Calculated properties

K3SmSb2O6 (P-3m1)
functional: the study of doping limits (r2SCAN, against HSE06's band edges)
n-type Fermi-level pinning position below the conduction band edge: 0.52 eV
p-type doping limit above the VBM: 0.96 eV